{"formula": "isolated neutral K–Ca diatomic system", "case": "lowest state found, referenced to the free atoms", "xc": "scalar-relativistic MP2", "remark": "not checked against measurements", "E_int at R = 3 Å [eV]": 0.782, "E_int at R = 3.25 Å [eV]": 0.415, "E_int at R = 3.5 Å [eV]": 0.198, "E_int at R = 3.75 Å [eV]": 0.086}
{"formula": "an isolated pair of neutral Ga and As atoms", "case": "lowest electronic state found, relative to the separate atoms", "xc": "scalar-relativistic CCSD(T)", "remark": "not checked against measurements", "E_int at R = 1.3 Å [eV]": 25.11, "E_int at R = 1.4 Å [eV]": 15.56, "E_int at R = 1.5 Å [eV]": 9.286, "E_int at R = 1.6 Å [eV]": 5.168, "E_int at R = 1.8 Å [eV]": 0.824, "E_int at R = 2 Å [eV]": -0.830}
{"formula": "isolated neutral C–Mo diatomic system", "case": "lowest state found, referenced to the free atoms", "xc": "scalar-relativistic ωB97M-V", "remark": "not checked against measurements", "E_int at R = 0.125 Å [eV]": 11572.0, "E_int at R = 0.15 Å [eV]": 8359.8, "E_int at R = 0.2 Å [eV]": 4906.0, "E_int at R = 0.25 Å [eV]": 3162.8, "E_int at R = 0.3 Å [eV]": 2094.9, "E_int at R = 0.35 Å [eV]": 1426.8}
{"formula": "isolated neutral O–Rh diatomic system", "case": "lowest state found, referenced to the free atoms", "xc": "scalar-relativistic CCSD(T)", "remark": "not checked against measurements", "E_int at R = 0.3 Å [eV]": 2784.8, "E_int at R = 0.35 Å [eV]": 1893.5, "E_int at R = 0.4 Å [eV]": 1340.5, "E_int at R = 0.45 Å [eV]": 978.3, "E_int at R = 0.5 Å [eV]": 723.3, "E_int at R = 0.6 Å [eV]": 390.1}
{"formula": "isolated neutral Al–K diatomic system", "case": "lowest state found, referenced to the free atoms", "xc": "scalar-relativistic CCSD(T)", "remark": "not checked against measurements", "E_int at R = 2.6 Å [eV]": 0.226, "E_int at R = 2.8 Å [eV]": -0.163}
{"formula": "an isolated pair of neutral Mn and As atoms", "case": "lowest electronic state found, relative to the separate atoms", "xc": "scalar-relativistic CCSD(T)", "remark": "not checked against measurements", "E_int at R = 2 Å [eV]": 0.162, "E_int at R = 2.2 Å [eV]": -0.492}
{"formula": "isolated neutral I–Xe diatomic system", "case": "lowest state found, referenced to the free atoms", "xc": "scalar-relativistic PBE0", "remark": "not checked against measurements", "E_int at R = 2.4 Å [eV]": 2.874, "E_int at R = 2.6 Å [eV]": 1.318, "E_int at R = 2.8 Å [eV]": 0.547, "E_int at R = 3 Å [eV]": 0.186, "E_int at R = 3.25 Å [eV]": 0.012, "E_int at R = 3.5 Å [eV]": -0.033}
{"formula": "isolated neutral O–Re diatomic system", "case": "lowest state found, referenced to the free atoms", "xc": "scalar-relativistic PBE0", "remark": "not checked against measurements; lacks spin-orbit coupling, which matters here", "E_int at R = 1.4 Å [eV]": -2.344, "E_int at R = 1.5 Å [eV]": -4.279}
{"formula": "isolated neutral Co–Hg diatomic system", "case": "lowest state found, referenced to the free atoms", "xc": "scalar-relativistic MP2", "remark": "not checked against measurements", "E_int at R = 2.2 Å [eV]": 0.408, "E_int at R = 2.4 Å [eV]": -0.076}
{"formula": "an isolated pair of neutral Mn and Kr atoms", "case": "lowest electronic state found, relative to the separate atoms", "xc": "scalar-relativistic ωB97M-V", "remark": "not checked against measurements", "E_int at R = 0.25 Å [eV]": 9370.2, "E_int at R = 0.3 Å [eV]": 6171.3, "E_int at R = 0.35 Å [eV]": 4188.4, "E_int at R = 0.4 Å [eV]": 2855.1, "E_int at R = 0.45 Å [eV]": 2018.8, "E_int at R = 0.5 Å [eV]": 1478.4}
{"formula": "isolated neutral Mo–W diatomic system", "case": "lowest state found, referenced to the free atoms", "xc": "scalar-relativistic LDA", "remark": "not checked against measurements; lacks spin-orbit coupling, which matters here", "E_int at R = 1.1 Å [eV]": 123.0, "E_int at R = 1.2 Å [eV]": 70.49, "E_int at R = 1.3 Å [eV]": 38.36, "E_int at R = 1.4 Å [eV]": 18.64, "E_int at R = 1.5 Å [eV]": 6.734, "E_int at R = 1.6 Å [eV]": -0.223}
{"formula": "isolated neutral Se–Ru diatomic system", "case": "lowest state found, referenced to the free atoms", "xc": "scalar-relativistic PBE0", "remark": "not checked against measurements", "E_int at R = 0.7 Å [eV]": 697.7, "E_int at R = 0.8 Å [eV]": 430.4, "E_int at R = 0.9 Å [eV]": 271.3, "E_int at R = 1 Å [eV]": 170.8, "E_int at R = 1.1 Å [eV]": 106.4, "E_int at R = 1.2 Å [eV]": 65.61}
{"formula": "an isolated pair of neutral In and La atoms", "case": "lowest electronic state found, relative to the separate atoms", "xc": "scalar-relativistic r²SCAN", "remark": "not checked against measurements", "E_int at R = 0.8 Å [eV]": 742.8, "E_int at R = 0.9 Å [eV]": 467.4, "E_int at R = 1 Å [eV]": 296.2}
{"formula": "isolated neutral Br–Ba diatomic system", "case": "lowest state found, referenced to the free atoms", "xc": "scalar-relativistic r²SCAN", "remark": "not checked against measurements", "E_int at R = 2.2 Å [eV]": -1.335, "E_int at R = 2.4 Å [eV]": -3.411}
{"formula": "isolated neutral Cs–Pt diatomic system", "case": "lowest state found, referenced to the free atoms", "xc": "scalar-relativistic ωB97M-V", "remark": "not checked against measurements", "E_int at R = 0.9 Å [eV]": 550.3, "E_int at R = 1 Å [eV]": 345.6, "E_int at R = 1.1 Å [eV]": 217.7}
{"formula": "isolated neutral Y–In diatomic system", "case": "lowest state found, referenced to the free atoms", "xc": "scalar-relativistic LDA", "remark": "not checked against measurements", "E_int at R = 0.3 Å [eV]": 11196.8, "E_int at R = 0.35 Å [eV]": 7680.4, "E_int at R = 0.4 Å [eV]": 5333.9, "E_int at R = 0.45 Å [eV]": 3773.8, "E_int at R = 0.5 Å [eV]": 2762.4, "E_int at R = 0.6 Å [eV]": 1589.6}
{"formula": "isolated neutral V–Hf diatomic system", "case": "lowest state found, referenced to the free atoms", "xc": "scalar-relativistic CCSD(T)", "remark": "not checked against measurements; lacks spin-orbit coupling, which matters here; less sure, as one determinant describes the pair poorly", "E_int at R = 1.5 Å [eV]": 7.715, "E_int at R = 1.6 Å [eV]": 3.304, "E_int at R = 1.8 Å [eV]": -0.425, "E_int at R = 2 Å [eV]": -1.370}
{"formula": "isolated neutral Be–Ta diatomic system", "case": "lowest state found, referenced to the free atoms", "xc": "scalar-relativistic MP2", "remark": "not checked against measurements; lacks spin-orbit coupling, which matters here", "E_int at R = 2.2 Å [eV]": -0.861}
{"formula": "isolated neutral He–Pt diatomic system", "case": "lowest state found, referenced to the free atoms", "xc": "scalar-relativistic MP2", "remark": "not checked against measurements; lacks spin-orbit coupling, which matters here", "E_int at R = 1.2 Å [eV]": 4.378, "E_int at R = 1.3 Å [eV]": 2.189, "E_int at R = 1.4 Å [eV]": 1.010, "E_int at R = 1.5 Å [eV]": 0.420, "E_int at R = 1.6 Å [eV]": 0.164, "E_int at R = 1.8 Å [eV]": 0.095}
{"formula": "isolated neutral Si–Sn diatomic system", "case": "lowest state found, referenced to the free atoms", "xc": "scalar-relativistic Hartree-Fock", "remark": "not checked against measurements", "E_int at R = 1.3 Å [eV]": 33.90, "E_int at R = 1.4 Å [eV]": 23.25, "E_int at R = 1.5 Å [eV]": 15.88, "E_int at R = 1.6 Å [eV]": 10.68, "E_int at R = 1.8 Å [eV]": 4.429, "E_int at R = 2 Å [eV]": 1.004}
{"formula": "an isolated pair of neutral Ca and Rb atoms", "case": "lowest electronic state found, relative to the separate atoms", "xc": "scalar-relativistic MP2", "remark": "not checked against measurements", "E_int at R = 0.9 Å [eV]": 213.0, "E_int at R = 1 Å [eV]": 143.1, "E_int at R = 1.1 Å [eV]": 99.95, "E_int at R = 1.2 Å [eV]": 70.93, "E_int at R = 1.3 Å [eV]": 50.62, "E_int at R = 1.4 Å [eV]": 36.69}
{"formula": "isolated neutral Ti–Ge diatomic system", "case": "lowest state found, referenced to the free atoms", "xc": "scalar-relativistic PBE0", "remark": "not checked against measurements", "E_int at R = 2 Å [eV]": -0.684, "E_int at R = 2.2 Å [eV]": -1.692}
{"formula": "isolated neutral Y–W diatomic system", "case": "lowest state found, referenced to the free atoms", "xc": "scalar-relativistic CCSD(T)", "remark": "not checked against measurements; lacks spin-orbit coupling, which matters here", "E_int at R = 1.1 Å [eV]": 138.6, "E_int at R = 1.2 Å [eV]": 86.86, "E_int at R = 1.3 Å [eV]": 54.21, "E_int at R = 1.4 Å [eV]": 33.06, "E_int at R = 1.5 Å [eV]": 19.55, "E_int at R = 1.6 Å [eV]": 11.01}
{"formula": "isolated neutral Nb–La diatomic system", "case": "lowest state found, referenced to the free atoms", "xc": "scalar-relativistic Hartree-Fock", "remark": "not checked against measurements", "E_int at R = 1.4 Å [eV]": 52.71, "E_int at R = 1.5 Å [eV]": 34.39, "E_int at R = 1.6 Å [eV]": 22.30, "E_int at R = 1.8 Å [eV]": 9.185, "E_int at R = 2 Å [eV]": 3.744, "E_int at R = 2.2 Å [eV]": 1.581}